formula & space group & theory & remark & result & experiment \\
\hline
α-dibismuth trimolybdenum dodecaoxide & - & vdW-DF2 & it relaxed far from the starting structure & E_form -2.09 eV/atom & - \\
C14 Laves phase NbFe₂ & No. 194 & DFT (LDA) & - & V/N 12.0 Å3/atom & - \\
pyrophanite (manganese titanate) & - & AM05 & - & m_spin(Mn) 3.83 μ_B & ordered moment = 4.55 μB (trigonal, for Mn, 4.2 K) \\
rutile SnO2 & P42/mnm & PBE0 & without LO-TO splitting & highest Γ-point phonon frequency 778 1/cm & highest zone-centre phonon = 776 cm⁻¹ (rutile, single crystal, B2g, Raman) \\